First-principles data

Within HSE06 ΔSCF on r²SCAN geometries, an In atom (with a share of the trapped electrons; neighbours O at 2.16, 2.27, 2.27 and 2.36 Å; nearest metal In at 3.04 Å; 1.6 Å from the defect) at an O vacancy with one H 2.3 Å away (charge -1; as H on metal; the missing O was bonded to 2 In and 1 Zn; the metals nearest to the vacant site are In at 1.6 Å, In at 1.8 Å, Zn at 2.3 Å, Zn at 2.8 Å and Zn at 3.3 Å) in amorphous mixed oxide of indium, gallium and zinc in the atomic proportions 2:1:2 (remark: not checked against measurements; a learned potential made the glass; metals trap two of the electrons, and in HSE06 such forms are almost never as stable as charge +1; without the cell's charged background, about 0.2 eV higher per unit of positive charge) is found to have an In 3d binding energy relative to the average for indium in the defect-free film of -0.08 eV.

the reaction CHCCH(O)CHCCH* → CHCCHCH(O)CC* + H* on Rh(100) was studied in r²SCAN+rVV10//rev-vdW-DF2 (remark: the same calculation in rev-vdW-DF2 missed its lab check), where its intrinsic activation energy of the surface step, from the adsorbed reactant equals 0.88 eV.

Within r²SCAN+rVV10 on r²SCAN geometries, one impact of a neutral 75 eV Ar atom on p(2×2)-reconstructed Si(100) (initially bare, buckled dimers) after an uptake of 13.5 F atoms nm⁻² (incident along the surface normal, impact point 0.1 Å from the centre of the widest gap among the topmost atoms, path 1.44 Å from F at 0.5 Å below the top and 0.89 Å from Si at 3.5 Å below the top, substrate at 0 K) (remark: not checked against measurements; the slab is thin for this impact; one trajectory, not a mean) is found to have a lasting energy change of the relaxed slab holding the Ar and whatever left it, at rest, relative to the untouched slab and the free projectile of 10.91 eV.

Within HSE06, Cl substituting for O in cubic yttrium oxide [Ia3̄] (Q = -1, S = 1, ~C1) is found to have a total spin population on the Cl atoms of 0.01 electrons, a total spin population on the O atoms of 0.68 electrons and a total spin population on the Y atoms of 1.30 electrons.

An O atom (bonded to 2 In and 2 Ga; 3.32 Å from the defect) at an O vacancy holding one H (charge +1; as H on metal; the missing O was bonded to 1 In and 2 Ga; nearest metals Ga at 1.6 Å, In at 2.1 Å, Ga at 2.1 Å, In at 3.5 Å and Ga at 3.7 Å) in amorphous In-Ga mixed oxide with a molar In-to-Ga ratio of 1:1 was studied in HSE06 on r²SCAN geometries (remark: such values missed their lab check; a learned potential made the glass; the sign means little, as η is near 1), where its ¹⁷O quadrupole coupling constant (C_Q) equals 2.54 MHz.

An O atom (bonded to 1 In and 2 Ga; 2.93 Å from the defect) at an O vacancy (charge 0; the missing O was bonded to 1 In, 2 Ga and 1 Zn; nearest metals Ga at 1.5 Å, Zn at 1.7 Å, Ga at 2.3 Å, In at 2.3 Å and Ga at 3.5 Å) in amorphous mixed oxide of indium, gallium and zinc in the atomic proportions 1:4:1 was studied in r²SCAN (remark: not checked against measurements; a learned potential made the glass; with the core hole its sign may differ), where its O 1s binding energy shift in the initial-state approximation, relative to the O mean in the pristine film equals 0.11 eV and its initial-state O 1s core-level shift (CLS) from the same atom's binding energy in the pristine structure equals 0.07 eV.

the gas-phase ligand-exchange reaction ZrF₄ + SiCl₄ → ZrClF₃ + SiCl₃F was studied in transition-state theory with Eckart tunneling on ωB97M-V//ωB97X-D3(BJ) (remark: not checked against measurements; part of the path wasn't followed, so the barrier may be higher), where its log10 of the fraction of collisions leading to reaction at 100 °C (high-pressure limit) equals -11.5, its log10 of the fraction of collisions leading to reaction at 200 °C (high-pressure limit) equals -10.1, its log10 of the fraction of collisions leading to reaction at 300 °C (high-pressure limit) equals -9.2 and its log10 of the fraction of collisions leading to reaction at 400 °C (high-pressure limit) equals -8.6.

Within HSE06 on r²SCAN+rVV10 geometries, wz-AlN with Y on 25% of all cation sites, added plane by plane to adjacent (0001) layers (Al₃₆Y₁₂N₄₈ cell at zero stress, most favorable ferroelectric switching path found without constraints in 48 formula units) is found to have a calculated band gap E_g (at the transition state) of 3.41 eV.

Within PBE0-D3(BJ) on r²SCAN+rVV10 geometries, the reaction Si-O + CH3OH → Si-OCH3 + H-O of one molecule with one Si-O bond in Si₂N₂O in the amorphous state (attack at Si bearing 3 O and 1 N, leaving O 2-fold coordinated by Si with a 120° bond angle, one 1.63 Å bond chosen for low TS and product energies) (remark: barely checked against measurements; a learned potential made the glass; probably about 0.2 eV too low, to judge by coupled cluster on molecules; the attacked bond doesn't fully break) is found to have a reaction barrier measured from the free molecule and the empty glass of 0.30 eV and an activation energy E_a from the lowest-energy pre-reaction state at the bond of 0.95 eV.

Within rev-vdW-DF2//r²SCAN+rVV10, the reaction H2S(g) → S(surface) + H2(g) on initially bare CoSi2(111), ending in a Si-Co-Si trilayer, after adsorbing 16.4 S per nm² (1.10 nm² cell) (remark: not checked against measurements; a rebuilt layer, which a real surface needn't reach) is found to have an average reaction energy from zero to this coverage of -0.83 eV.

La on Ca's site in CaF2 [Fm-3m] (net spin 1 μB at charge 0 and 0 μB at charge -1, in a metastable form at charge 0) was studied in HSE06, where its acceptor level (0/-) above E_v equals 8.47 eV and its acceptor level (0/-) below E_c equals 0.97 eV.

the gas-phase ligand exchange Cu(dmap)2 + AlH(CH3)2 → CuH(dmap) + Al(dmap)(CH3)2 (dmap: 1-dimethylamino-2-propoxide) was studied in ωB97M-V//ωB97X-D3(BJ) (remark: not checked against measurements), where its ΔH_rxn at 298 K equals -90.3 kJ mol⁻¹, its ΔG of reaction at 100 °C and 1 bar equals -93.8 kJ mol⁻¹, its ΔG of reaction at 200 °C and 1 bar equals -95.9 kJ mol⁻¹, its ΔG of reaction at 300 °C and 1 bar equals -98.1 kJ mol⁻¹ and its ΔG of reaction at 400 °C and 1 bar equals -100.6 kJ mol⁻¹.

An O atom (bonded to 1 Al at 1.81 Å and 2 Ga at 1.88 to 1.94 Å; 4.5 Å from the defect's centre; 0.1 Å into the amorphous Al2O3 from the interface) at an O vacancy (charge +2; 0.2 Å into the amorphous InGaZnO4 from the interface) in a stack of amorphous Al2O3 on amorphous InGaZnO4 was studied in r²SCAN ΔSCF on HSE06 geometries (remark: atoms' shifts narrowly missed their lab check; one small model of the interface; includes a wider rearrangement of the stack; not converged with the cell's size), where its O 1s BE shift vs. the same atom without the defect equals 0.73 eV.

Within HSE06 on r²SCAN geometries, an In atom (bonded to 5 O; 3.52 Å from the defect) at an O vacancy holding one H (charge +1; as H on metal; the missing O was bonded to 4 In; nearest metals In at 2.3 Å, In at 2.4 Å, In at 2.5 Å, In at 2.5 Å and In at 3.0 Å) in In₂O₃ in the amorphous state (remark: such values missed their lab check, which had only other elements; a learned potential made the glass) is found to have a ¹¹⁵In quadrupolar coupling constant C_Q of 180 MHz.

the reaction Rh(CH2CHCH2)(CO)2* → Rh(CO)2* + CH2CHCH2* on Si-terminated MnP-type RhSi(011) (axes b < a < c) precovered with 3.8 N(CH3)2 per nm² (1.58 nm² cell) was studied in RPBE//rev-vdW-DF2 (remark: the saddle is mainly another motion than the bond's breaking), where its apparent activation barrier, referenced to the gas-phase reactant equals 1.30 eV and its ΔE_a,app (covered − clean), with gas-phase reference states equals 2.49 eV.

The recoil ejection of Mo from the surface of molybdenum (100) (clean starting surface, added nitrogen coverage 10.1 nm⁻²) (outward kick perpendicular to the surface on the Mo atom (9 Mo-Mo plus 4 Mo-N surface bonds, 0.25 Å below the top atom), 0.79 nm² supercell at 0 K, one trajectory after 7.634 eV recoil) was studied in r²SCAN molecular dynamics, where its mag. moment on the Mo (atomic spheres, 14.73 fs) equals 2.00 Bohr magnetons, its mag. moment on the Mo (atomic spheres, 27.81 fs) equals 2.88 Bohr magnetons, its mag. moment on the Mo (atomic spheres, 47.46 fs) equals 3.66 Bohr magnetons, its mag. moment on the Mo (atomic spheres, 69.92 fs) equals 4.18 Bohr magnetons, its mag. moment on the Mo (atomic spheres, 97.99 fs) equals 4.40 Bohr magnetons and its mag. moment on the Mo (atomic spheres, 131.67 fs) equals 4.49 Bohr magnetons.

The reaction Si-CH3 + H2S → Si-SH + CH4 of one molecule with one Si-CH3 bond in hydrogenated amorphous silicon carbide (SiC:H) with 42% H (modelled as Si40C44H60) (mean over 3 typical bonds) was studied in rev-vdW-DF2 on r²SCAN+rVV10 geometries (remark: the same calculation in r2SCAN+rVV10 missed its lab check on reaction energies; the glass is a bond-switching model), where its ΔE_r (free gas + empty glass → reacted glass + free gaseous byproduct, < 0 if favorable) equals -0.86 eV.

Within ωB97X-D3(BJ), the reactant complex of the gas-phase protolysis In(CH3)2(NH2) + NH3 → In(CH3)(NH2)2 + CH4 (singlet) is found to have a S − ΣS(free reactants) at 298 K, 1 bar of -144.9 J/(mol K) and a Hirshfeld partial charge summed over the first reactant's atoms of -0.19 e.

The etch step NF3(g) → F (on 2 Zn) + NF2 (on 1 O) (NF3 breaking its N-F bond) on amorphous InGaZnO₄ with no adsorbates or capping groups (simulation cell of 1.16 nm²) was studied in rev-vdW-DF2//r²SCAN+rVV10 (remark: not checked against measurements; one patch of a glass that a learned potential made), where its initial-state adsorption energy E_ad (negative for binding) equals -0.33 eV and its reaction energy from separated reactants to product equals -1.74 eV.

the aqueous cleavage of the Si-O bond of Si(OSiH3)F2-OSiH3 (a cluster model of SiO2) by H3PO4 (6 further explicit waters, etchant at 1 mol/L, associative path) was studied in B3LYP-D4/C-PCM (remark: this method missed its lab check), where its ΔG at 25 °C from the lower to the upper of the two points defining the ωB97M-V barrier equals 59.4 kJ mol⁻¹.

Within r²SCAN+rVV10, the band of the Hf-O stretch of O bonded to C and Hf (mixed with the O-C stretch of CH3 bonded to O; 2 modes per cell) at the reacting site before the step O-Hf(OMe)3* + H2S → O-Hf(OMe)2(SH)* + MeOH (earlier: Hf(OMe)4 monomer binds at O-H and loses OMe as MeOH) on α-cristobalite SiO2(101) with 4.9 single silanols per nm² (1.6 nm² cell) (remark: such values missed their lab check in r2SCAN+rVV10; less sure, as it couples to atoms that were held) is found to have an intensity-weighted mean harmonic frequency of 489 cm^-1 and a harmonic wavenumber with deuterium substituted for hydrogen of 467 cm^-1.

An O atom (bonded to 1 In and 2 Ga; 2.88 Å from the defect) at interstitial H (charge -1; as H on metal; nearest metals Ga at 1.8 Å, In at 2.1 Å, In at 2.4 Å, In at 3.3 Å and Ga at 3.5 Å) in amorphous In-Ga mixed oxide with a molar In-to-Ga ratio of 1:2 was studied in LAK on r²SCAN geometries (remark: such values missed their lab check; a learned potential made the glass; usually not the lowest form at this charge; includes a lasting rearrangement of the glass), where its ¹⁷O quadrupole coupling constant (C_Q) equals 3.39 MHz.

An In atom (neighbours O at 2.10, 2.15, 2.20, 2.25 and 2.63 Å; H at 1.98 Å; nearest metal Zn at 3.07 Å; 1.98 Å from the defect) at an O vacancy holding one H (charge 0; as H on metal; the missing O was bonded to 4 In; nearest metals In at 1.9 Å, In at 2.0 Å, In at 2.5 Å, In at 2.9 Å and In at 4.1 Å) in amorphous mixed oxide of indium, gallium and zinc in the atomic proportions 10:1:1 was studied in r²SCAN (remark: a learned potential made the glass; it may ionize in a larger cell; this form is never the stable one in HSE06), where its N_s↑ − N_s↓ in the atom's PAW sphere equals 0.020 electrons, its l = 1 projected spin population in the atom's PAW augmentation sphere equals 0.017 electrons and its l = 2 spin population in the atom's PAW augmentation sphere equals 0.011 electrons.

Rh(CH₂CHCH₂)(CO) adsorbed on the mixed aluminum/rhodium-terminated (110) face of RhAl already covered with 4.0 Al(CH₃) species per square nanometer (in-plane cell area 1.01 nm²) was studied in rev-vdW-DF2 (remark: this method missed its lab check on clean surfaces), where its ΔE_form (ref. Rh(s), CH₄(g), H₂O(g), H₂(g)) equals 3.45 eV and its ΔΔE_ads vs. clean surface (positive = weaker binding) equals 0.01 eV.

Within r²SCAN+rVV10, (Y, Mo) co-doped anatase TiO₂ (2 Y_Ti + 1 Mo_Ti in 16 f.u.) (most stable configuration found, fully relaxed cell, P1 symmetry) (remark: not checked against measurements) is found to have an O weight at the valence band maximum (VBM) of 0.95, a proportion of the conduction band edge derived from molybdenum states of 0.41, a proportion of the conduction band edge derived from titanium states of 0.40 and a proportion of the conduction band edge derived from oxygen states of 0.16.

the elementary step CH₂* → CH* + H* on D0₂₃-type ZrAl₃(110) with Al termination was studied in harmonic transition-state theory on rev-vdW-DF2 (remark: this method missed its lab check on barriers), where its lg(k_fwd/s⁻¹) at 200 °C equals 2.0, its lg(k_fwd/s⁻¹) at 300 °C equals 4.0, its lg(k_fwd/s⁻¹) at 400 °C equals 5.3 and its base-10 logarithm of the per-site reverse rate constant in s⁻¹ at 300 °C and unit coverages equals 6.1.

A Ga atom (bonded to 4 O; 3.60 Å from the defect) at an O vacancy (charge 0; the missing O was bonded to 3 In; nearest metals In at 1.4 Å, In at 2.1 Å, In at 2.2 Å, Ga at 3.1 Å and Zn at 3.3 Å) in amorphous In-Ga-Zn oxide (In:Ga:Zn = 2:3:1) was studied in r²SCAN (remark: not checked against measurements; a learned potential made the glass; with the core hole its sign may differ), where its Ga 1s binding energy shift in the initial-state approximation, relative to the Ga mean in the pristine film equals -0.02 eV and its initial-state Ga 1s core-level shift (CLS) from the same atom's binding energy in the pristine structure equals 0.03 eV.

Vanadium substituting for Zr in baddeleyite (zirconia) (M_tot = 0 μ_B at q = +1, M_tot = 1 μ_B at q = 0) was studied in r²SCAN (remark: the host also self-traps holes; such barriers missed their lab check, and real ones can be far lower), where its classical hole trapping barrier from configuration-coordinate potential energy curves, defect charge 0 before capture equals 0.17 eV and its hole capture barrier from Marcus theory (initial charge state 0) equals 0.07 eV.

Within HSE06, a Ga atom (bonded to 1 H at 1.84 Å and 4 N at 1.98 to 2.04 Å; bonded to the added H; 4.2 Å into the Al0.25Ga0.75N from the interface at the Ga face (0001) of GaN) at interstitial H (charge -1; 4.8 Å into the Al0.25Ga0.75N from the interface at the Ga face (0001) of GaN) in a stack of pseudomorphic Al0.25Ga0.75N on GaN(0001) (remark: one small model of the interface; the alloy is an ordered stand-in) is found to have a Ga IAO charge (ground state) of 0.82 e.

Within harmonic transition-state theory on r²SCAN+rVV10//rev-vdW-DF2, the reaction Ru(EtCp)(dmpd)* → Ru(cyclo[C(CH2CH3)CCHCHCH])(dmpd)* + H* on Ru(10-15) precovered with 5.9 O per nm² (1.69 nm² cell, dmpd: 2,4-dimethylpentadienyl) (remark: the same calculation in rev-vdW-DF2 missed its lab check on clean surfaces' barriers; the layer rearranges into a higher form than its reference, and a lower one may exist; the search may have missed a lower arrangement of the layer; may be too fast, as any rise to the separated fragments isn't counted) is found to have a lg(k_fwd/s⁻¹) at 200 °C of 3.7, a lg(k_fwd/s⁻¹) at 300 °C of 5.3, a lg(k_fwd/s⁻¹) at 400 °C of 6.5 and a log10 of the reactive sticking probability at 300 °C, assuming no blocking by the layer of 0.0.

the transition state for diffusion of N into the Si/Ti-terminated C54-TiSi2(131) surface (axes a < b < c, the most weakly bound atom of an adsorbed layer of 5.4 N atoms/nm² (4 per cell), with the others left on the surface, between its most stable site on the surface and that up to 2.15 Å deep) was studied in rev-vdW-DF2, where its greatest distance moved by a host atom under the combined influence of the cell's N atoms equals 0.99 angstrom and its elastic energy stored in the cell's host lattice by all its nitrogen atoms equals 2.01 eV.

Within r²SCAN+rVV10 with HSE06 band edges, Ag substituting for In in indium antimonide (InSb) (dopant-favourable growth limit, (Δμ_Ag, Δμ_In) = (0, -0.41) eV with respect to the elements) (remark: an unsure finite-size correction; not checked against measurements) is found to have a defect formation energy of the 0 charge state for E_F at the valence band edge of 1.55 eV, a defect formation energy of the -1 charge state for E_F at the valence band edge of 1.67 eV, a defect formation energy of the -2 charge state for E_F at the valence band edge of 1.97 eV and a ΔH_f (E_F = E_VBM + E_g/2) of 1.49 eV.